[LDA] trigonal WFeS3Se [P3m1], at a pressure of 1.5 GPa: density of states within about 0.2 eV of the Fermi level = 0.545 states/eV per atom, spin polarisation near the Fermi level = -38.10 %, largest spin moment on one atom = 1.422 μB
[LAK] MoSnHfSe6 [P3m1]: density of states within about 0.2 eV of the Fermi level = 0.208 states/eV per atom
[revPBE] Bi2FeAlO6 [P4/mmm]: density of states within about 0.2 eV of the Fermi level = 0.323 states/eV per atom, spin polarisation near the Fermi level = -57.20 %
[PBE] cubic SnNiCu2 [Fm-3m]: density of states within about 0.2 eV of the Fermi level = 0.448 states/eV per atom, mean Fermi velocity = 7.193 10⁵ m/s
[optB88-vdW] monoclinic Ti2TaN3 [Cm]: density of states within about 0.2 eV of the Fermi level = 0.705 states/eV per atom
[PBEsol] rhombohedral NbBSi2 [R3m]: density of states within about 0.2 eV of the Fermi level = 0.409 states/eV per atom, mean Fermi velocity = 5.334 10⁵ m/s
[revTPSS] hexagonal WTaSe4 [P-6m2]: density of states within about 0.2 eV of the Fermi level = 0.414 states/eV per atom
[PBEsol] tetragonal Ni2SrGe2 [I4/mmm], same cell size and shape as LaNi2Ge2: density of states within about 0.2 eV of the Fermi level = 0.637 states/eV per atom, Drude plasma energy (mean over directions) = 5.233 eV, Drude plasma energy (in the basal plane) = 5.246 eV, Drude plasma energy (along c) = 5.207 eV, resistivity times mean free path, ρλ (mean over directions) = 9.757 10⁻¹⁶ Ω m², resistivity times mean free path, ρλ (in the basal plane) = 9.167 10⁻¹⁶ Ω m²
[r2SCAN] cubic BiAuHg2 [F-43m] (remark: doubtful: the k-mesh, or the interpolation on it, may be too coarse): density of states within about 0.2 eV of the Fermi level = 0.520 states/eV per atom, mean Fermi velocity = 8.149 10⁵ m/s
[PBE+D3(BJ)] hexagonal MoTaAs2Cl2 [P-6m2], same cell size and shape as TaMoP2Cl2: density of states within about 0.2 eV of the Fermi level = 0.593 states/eV per atom
[LAK] monoclinic Ni3PtSi4 [Pm], +1% equibiaxial strain in (001): density of states within about 0.2 eV of the Fermi level = 0.242 states/eV per atom
[optB88-vdW] zinc-blende iron mononitride: density of states within about 0.2 eV of the Fermi level = 0.620 states/eV per atom, mean Fermi velocity = 3.763 10⁵ m/s
[LAK] tetragonal Cu4LiPAs2 [P4/mmm]: density of states within about 0.2 eV of the Fermi level = 0.465 states/eV per atom
[PBE] orthorhombic Sn2In2Ag2Au3 [Imm2]: density of states within about 0.2 eV of the Fermi level = 0.356 states/eV per atom
[rev-vdW-DF2] rhombohedral ZnCTe2 [R3m]: density of states within about 0.2 eV of the Fermi level = 0.407 states/eV per atom, mean Fermi velocity = 4.716 10⁵ m/s
[PBE] rhombohedral V2Nb2TaN5 [R3m], at a pressure of 6 GPa: density of states within about 0.2 eV of the Fermi level = 0.624 states/eV per atom
[revPBE] Sb2MnFeO6 [R3] (remark: not the ground state): density of states within about 0.2 eV of the Fermi level = 0.416 states/eV per atom, spin polarisation near the Fermi level = -37.16 %, largest spin moment on one atom = 3.656 μB
[SCAN] δ′-NbN [P63/mmc], -2% biaxial strain in the (10-10) plane: density of states within about 0.2 eV of the Fermi level = 0.173 states/eV per atom, mean Fermi velocity = 5.141 10⁵ m/s, energy relative to the unstrained cell = 18.54 meV/atom, mean in-plane stress, positive in tension = -14.80 GPa
[PBEsol] LiPbAs [P42/mmc]: density of states within about 0.2 eV of the Fermi level = 0.225 states/eV per atom
[r2SCAN] CoFe [R-3m]: density of states within about 0.2 eV of the Fermi level = 0.732 states/eV per atom, mean Fermi velocity = 3.650 10⁵ m/s, spin polarisation near the Fermi level = -66.70 %, largest spin moment on one atom = 2.714 μB; vs measured: Fe0.5Co0.5 (alloy): ordered moment = 2.9 μB (for Fe, neutron diffraction)
[LDA] Ni3Au [Fm-3m]: density of states within about 0.2 eV of the Fermi level = 1.611 states/eV per atom, mean Fermi velocity = 1.957 10⁵ m/s, spin polarisation near the Fermi level = -58.46 %, largest spin moment on one atom = 0.514 μB
[AM05] monoclinic ordered Ta0.5Nb1.5CN [C2/m], +3% equibiaxial strain in (100): density of states within about 0.2 eV of the Fermi level = 0.369 states/eV per atom, energy relative to the unstrained cell = 31.93 meV/atom, mean in-plane stress, positive in tension = 15.30 GPa
[PW91] orthorhombic Ni3Pd [Cmmm]: density of states within about 0.2 eV of the Fermi level = 1.612 states/eV per atom, mean Fermi velocity = 2.457 10⁵ m/s, spin polarisation near the Fermi level = -80.22 %, largest spin moment on one atom = 0.725 μB
[r2SCAN+SOC] rhombohedral TiNb2TaC3 [R3m]: density of states within about 0.2 eV of the Fermi level = 0.515 states/eV per atom